Calculated properties

With ωB97X-D3(BJ), we obtain for gaseous Ir(iPr-amd)⁺ (doublet, cation of: (N,N'-diisopropylacetamidinato)iridium) a r(Ir-N) (center to ligand) of 1.918 Å and a N–Ir–N angle of 66 deg.
Calculations on gaseous Ir(NO) (name: nitrosyliridium) with ωB97X-D3(BJ) yield a R_Ir–N of 1.656 Å.